Calculated properties

AlN in P63mc, ordered alloy with B on 1 of 6 Al sites, wurtzite structure, neutral Al5BN6 cell of symmetry P31m, in tension along [0001], other stresses relaxed
functional: r2SCAN
min. B-N distance at max. stress (neighbors defined at zero strain): 1.61 Å
max. B-N interatomic distance at max. stress (zero-strain neighbor list): 1.92 Å
min. Al-N distance at max. stress (neighbors defined at zero strain): 1.86 Å
max. Al-N interatomic distance at max. stress (zero-strain neighbor list): 2.03 Å